First-principles data

CsOsF$_6$ (cesium osmium fluoride) [R$\bar{3}$m, no. 166] | HSE | cell length a: 8.153 Å | length of lattice vector c: 8.257 Å | ρ: 4.582 g/cm³ | average nearest-neighbor distance ⟨d$_{NN}$⟩: 2.045 Å | minimum distance from F to its nearest neighbors: 1.880 Å | longest center-to-vertex distance in the F coordination polyhedron: 1.880 Å
Zr$_4$B$_2$TeSe [P$\bar{6}$m2, no. 187] | AM05 | electronic density of states near the Fermi level (within about 0.2 eV): 0.514 states/eV per atom
HfTaSnSe6 [P3m1] | LDA | formation energy from the elements: -0.80 eV atom⁻¹
NaLiSrBr4 [Cm, #8], at 2 GPa | HSE | lowest zone-center optical phonon frequency (negative if imaginary): 24.15 1/cm
Ti-Cu compound Ti$_3$Cu$_4$ [I4/mmm, no. 139], uniaxial [001] strain of -1% | HSE | calculated energy gap: 0.00 eV
ScPtZn [Cmcm] | GGA-PBEsol | V/N: 16.7 Å³ per atom
Mg6IrRh2 [P-3m1] | HSE | V/N: 16.5 Å³ per atom
rutile HfO$_2$ | PET-OMat-S (machine-learned potential) | mean phonon thermal conductivity κ$_{ph}$ at a temperature of 300 K: 20.95 W/m·K | κ$_{lat}$ ⊥ c at 300 K: 17.91 W/m·K | c-axis component of the lattice thermal conductivity tensor at 300 K: 27.02 W/m·K | κ$_l$,avg (300 K, no isotope scattering): 21.06 W/m·K [observed: HfO2 (monoclinic, P21/c): thermal conductivity 1.14 W/(m K)]
ordered Sn$_{0.375}$Si$_{0.625}$ [R3m, no. 160] | r²SCAN | calculated energy gap: 0.00 eV
Au$_2$Cu$_2$SnSb (gold copper tin antimonide) [I4mm, no. 107], (001)-plane biaxial strain: +2%, cell clamped out of plane | HSE | electronic density of states near the Fermi level (within about 0.2 eV): 0.248 states/eV per atom | mean in-plane stress (negative in compression): 3.458 GPa
Ir-Pt compound IrPt [P4/mmm, no. 123] | N12 | calculated energy gap: 0.00 eV
Ge2SiN4 [Fd-3m], +1% biaxial strain in the (111) plane | DD-RSH-CAM | calculated minimum vertical band gap: 3.500 eV
HfZrSn$_2$S$_8$ (hafnium zirconium tin sulfide) [C2/m, no. 12] | r2SCAN+D3(BJ)-ATM+SOC (remark: doubtful: it includes the strain energy of another functional's geometry) | formation energy from the elements: -1.16 eV atom⁻¹
La$_2$ZnSiO$_6$ [R$\bar{3}$, no. 148] | r²SCAN | ρ: 6.896 g/cm³ | average nearest-neighbor distance ⟨d$_{NN}$⟩: 1.957 Å | cell length a: 5.443 Å | length of lattice vector c: 13.16 Å | Zn-site bond length averaged over the 6 nearest neighbours: 2.072 Å
PtTe (platinum telluride) [R$\bar{3}$m, no. 166], uniaxial [1$\bar{1}$00] strain of -1.2% | r2SCAN+D3(BJ) | mean lateral strain ε$_{lat}$: 0.466 %
RbNa$_2$P (rubidium sodium phosphide) [Fm$\bar{3}$m, no. 225] | GGA-PBEsol | bulk modulus B: 24 GPa